DFT results

## bimolecular oxidative-addition reaction between Pt(CH₃)₂(g) and SiH₂Cl₂(g) producing PtH(SiHCl₂)(CH₃)₂(g)
PBE0-D3(BJ)//ωB97X-D3(BJ) results
remark: the same calculation in ωB97M-V missed its lab check on transition metals' reaction enthalpies; a species has a lower, rearranged form; the bond is only partly broken in the product
ΔH of reaction at 298 K: -110.6 kJ/mol

## gas-phase reaction NCCHO → HCN + CO
PBE0-D3(BJ) results
remark: not checked against measurements
molar reaction enthalpy at 298 K: 6.9 kJ/mol
reaction entropy at 298 K and 1 bar: 128 J/(mol K)